second intermediate in the aqueous oxidation of the Si-H bond of SiH(NH2)2-H (a cluster model of hydrogen-rich nitride or polysilazane) by H2O2, 3 further explicit waters, etchant at 1 mol/L, multistep oxidation; at this point: adduct by ωB97M-V/SMD//B3LYP-D4 -> Si-H Wiberg bond order (bond to the leaving group) 0.86, intrinsic atomic orbital charge on the central Si 1.27 e, intrinsic atomic orbital charge on the leaving H -0.23 e, Si-O Wiberg bond order (new bond) 0.57
intermediate in the aqueous cleavage of the Si-H bond of Si(SiH3)(OH)2-H (a cluster model of silicon) by HF with H3O⁺, 3 further explicit waters, etchant at 1 mol/L, its parts already together, associative path; at this point: adduct by ωB97M-V/SMD//B3LYP-D4 -> Si-H Wiberg bond order (bond to the leaving group) 0.87, intrinsic atomic orbital charge on the central Si 1.27 e, intrinsic atomic orbital charge on the leaving H -0.20 e, Si-F Wiberg bond order (new bond) 0.50
second transition state in the aqueous oxidation of the Si-H bond of Si(SiH3)F2-H (a cluster model of silicon) by H2O2 with HF, 3 further explicit waters, etchant at 1 mol/L, its parts already together, multistep oxidation; at this point: H-O forms, Si-H breaks, O-O breaks and H transfer by ωB97M-V/SMD//B3LYP-D4 -> Si-H Wiberg bond order (bond to the leaving group) 0.62, intrinsic atomic orbital charge on the central Si 1.37 e, intrinsic atomic orbital charge on the leaving H -0.21 e
the intermediate in the aqueous oxidation of the Si-H bond of SiH(NH2)2-H (a cluster model of hydrogen-rich nitride or polysilazane) by peracetic acid, 3 further explicit waters, etchant at 1 mol/L, multistep oxidation; at this point: adduct by ωB97M-V/SMD//B3LYP-D4 -> Si-H Wiberg bond order (bond to the leaving group) 0.85, intrinsic atomic orbital charge on the central Si 1.26 e, intrinsic atomic orbital charge on the leaving H -0.21 e, Si-O Wiberg bond order (new bond) 0.50